Computed values

formula; space group; functional; result
SrRh2GaSn; P4/nmm; r²SCAN; "reflectance (λ = 450 nm) 55 %; reflectance (λ = 550 nm) 53 %; reflectance (λ = 633 nm) 57 %; reflectance (λ = 650 nm) 58 %"
EuPd2In7; #139; r²SCAN; net magnetization 0.00 μ_B/atom
PdSnAs; #14; r²SCAN; V/N 20.5 A^3/atom
C40 VSi2; -; r²SCAN; "average V Bader charge 0.89 e; average Si Bader charge -0.44 e"
Tl2InPuCl8; #10; r2SCAN+rVV10; magnetization 0.16 T
Ba3Cu2In9; #71; r²SCAN; "reflectance (λ = 450 nm) 60 %; reflectance (λ = 550 nm) 62 %; reflectance (λ = 633 nm) 61 %; reflectance (λ = 650 nm) 61 %"
CsNiO2; C2/c; r2SCAN+U; electron effective mass at 17° from the a axis 48 m0
Y2PdSi3; #69; r²SCAN; "44 component of the elastic stiffness tensor in Voigt notation 79.1 GPa; 55 component of the elastic stiffness tensor in Voigt notation 60.8 GPa; 66 component of the elastic stiffness tensor in Voigt notation 59.3 GPa"
Sr2ZnPtO6; #148; HSE06; calculated minimum direct band gap 0.73 eV
Y6GaTe5; #12; r2SCAN+rVV10; "Y 4d orbital occupancy per atom 2.1; yttrium 4d band centre (filled states only, Fermi level at zero) -3.10 eV; Ga 4s orbital occupancy per atom 1.2; gallium 4s band centre (filled states only, Fermi level at zero) -6.40 eV; Ga 4p orbital occupancy per atom 2.7; gallium 4p band centre (filled states only, Fermi level at zero) -1.53 eV"
FrMgFeF6; #74; r2SCAN+U; "average Fr Bader charge 0.96 e; average Mg Bader charge 1.80 e; average Fe Bader charge 2.15 e; average F Bader charge -0.82 e"
YScAu4; #123; r²SCAN; "Y 4d orbital occupancy per atom 2.3; yttrium 4d band centre (filled states only, Fermi level at zero) -2.99 eV; Sc 3d orbital occupancy per atom 1.9; scandium 3d band centre (filled states only, Fermi level at zero) -2.62 eV; Au 5d orbital occupancy per atom 9.6; gold 5d band centre (filled states only, Fermi level at zero) -4.87 eV"
monoclinic YO(OH); -; r²SCAN; "shear modulus μ 60.4 GPa; elastic modulus 154 GPa; Poisson's coefficient ν 0.28; theoretical density 4.58 g/cc; bulk modulus under hydrostatic loading 116 GPa; universal elastic anisotropy index 0.39"
Sc4Rh7Sn6; Im-3m; r²SCAN; "average Sc Bader charge 1.63 e; average Rh Bader charge -0.97 e; average Sn Bader charge 0.05 e"
TbMn2Si2; I4/mmm; r²SCAN; "interband part of Im ε(ω) at a photon energy of 3 eV 13; interband part of Im ε(ω) at a photon energy of 5 eV 9.1"
NaTlP2O7; #2; r²SCAN; "EFG V_zz (Na) 1.38 ×10²¹ V/m²; EFG asymmetry (Na) 0.13; size of the Na NMR quadrupolar coupling C_Q 3.47 MHz; highest Na NQR frequency 1.74 MHz; EFG V_zz (Tl) -11.3 ×10²¹ V/m²; EFG asymmetry (Tl) 0.55"
MgAu2Al; #194; r²SCAN; "interband part of Im ε(ω) at a photon energy of 0.5 eV 39; interband part of Im ε(ω) at a photon energy of 0.75 eV 19; interband part of Im ε(ω) at a photon energy of 1 eV 8.4; interband part of Im ε(ω) at a photon energy of 1.25 eV 8.7; interband part of Im ε(ω) at a photon energy of 1.5 eV 19; interband part of Im ε(ω) at a photon energy of 2 eV 21"
Mg4PdZn3; #123; r²SCAN; "interband part of Im ε(ω) at a photon energy of 3 eV 6.7; interband part of Im ε(ω) at a photon energy of 5 eV 2.0"
Na2Pd(SO4)2; P-1; r²SCAN; "electron effective mass at 8° from the a axis 8.3 m0; effective electron mass at 14° to the b* axis 37 m0"
AgMnF4; #14; r2SCAN+U; "opposite-spin valence band edge below the VBM 0.15 eV; absolute difference between majority- and minority-spin CBM energies 1.68 eV"
BaSr2CoF8; P2/m; r2SCAN+U; "EFG V_zz (Ba) 6.05 ×10²¹ V/m²; EFG asymmetry (Ba) 0.57; size of the Ba NMR quadrupolar coupling C_Q 34.5 MHz; highest Ba NQR frequency 18.2 MHz; EFG V_zz (Sr) 3.01 ×10²¹ V/m²; EFG asymmetry (Sr) 0.08"
Cs4PtP2; R-3m; r2SCAN+rVV10 shifted to the HSE06 gap; "E_onset (direct absorption, α = 10/μm) 1.37 eV; ideal PCE at 0.5 μm absorber thickness (direct transitions only) 22.6 %"
Pd15In4Bi; P4/mmm; r²SCAN; absorptive part ε_2 of the interband dielectric function averaged from 800 to 2500 nm 38
Y3AsTe2; #164; r2SCAN+rVV10; "shortest Y–As bond length 2.87 Å; shortest Y–Te bond length 3.06 Å"